DFT results

| Crystal | Space group | Theory | Formation energy [eV/atom] |
|---|---|---|---|
| orthorhombic CClF₃ | Cmc2₁ | rev-vdW-DF2 | -1.5 |
| tetragonal AgYTe₂ | P4̄2₁m | r2SCAN | -1.1 |